FeGa2N3 in Cmc21 was studied in DFT (r2SCAN), where its volume equals 11.4 A^3/atom.
Within DFT (r2SCAN), cubic LiNbMnAl in F-43m, cubic is found to have a site magnetic moment (max.) of 3.02 Bohr magnetons, a J_s of 0.40 T, a spin polarization ratio at the Fermi energy (absolute value) of 100 % and an E(lowest non-FM order) − E(FM) of 195 meV per magnetic atom.
tetragonal La3MnN5(110) surface in I4/mcm, tetragonal was studied in DFT (r2SCAN), where its surface energy equals 1.15 J m⁻².
Within DFT (r2SCAN), tetragonal LiScMg2Cr4Si4 in P4/nmm, tetragonal is found to have a density ρ of 3.51 g/cm3, an energy above the convex hull of competing phases of 107 meV atom⁻¹, a cohesive energy of 3.69 eV atom⁻¹ and a N(E_F) of 0.43 per eV per atom.
Within DFT (r2SCAN), tetragonal HfAl3Si in P4/nmm, tetragonal is found to have a density ρ of 5.64 g/cm3, an energy above the convex hull of competing phases of 129 meV atom⁻¹, a cohesive energy of 4.58 eV atom⁻¹ and a N(E_F) of 0.28 per eV per atom.
orthorhombic BiCd2AuS4 in Cmmm, orthorhombic was studied in DFT (r2SCAN), where its bulk modulus B_0 equals 72 GPa.
monoclinic ZrTiWS7 in Pm, monoclinic was studied in r2SCAN+rVV10, where its density ρ equals 4.50 g/cm3, its energy above the convex hull of competing phases equals 111 meV atom⁻¹, its cohesive energy equals 5.28 eV atom⁻¹ and its N(E_F) equals 0.06 per eV per atom.
Within DFT (r2SCAN), orthorhombic LaIrS3 in Pnma, orthorhombic is found to have a shear modulus of 47 GPa and an E of 123 GPa.
orthorhombic Ag2ZnIn in Cmcm, orthorhombic was studied in r2SCAN+rVV10, where its net magnetization equals 0.00 μB per atom.
cubic TiVRuAl in F-43m, cubic was studied in DFT (r2SCAN), where its density ρ equals 6.50 g/cm3, its cohesive energy equals 5.37 eV atom⁻¹ and its N(E_F) equals 0.765 per eV per atom.
Within r2SCAN+D4, ZrIBr in R3m is found to have a shear modulus of 18 GPa and an E of 45 GPa.
Within DFT (r2SCAN), orthorhombic DyFeO3 (remark: 4f moments left out) is found to have a net magnetization of 0.00 μB per atom.
monoclinic Nb3As4 in C2/m, monoclinic was studied in r2SCAN+rVV10, where its formation energy from the elements equals -0.71 eV atom⁻¹.
triclinic Ba6Bi2O11 in P1, triclinic was studied in hybrid DFT (HSE06), where its calculated E_g equals 3.16 eV.
Within r2SCANh, SrCu2O2 in I41/amd is found to have a volume of 14.6 A^3/atom.
IrSbTe4 in P1 was studied in r2SCAN+rVV10, where its volume equals 28.4 A^3/atom.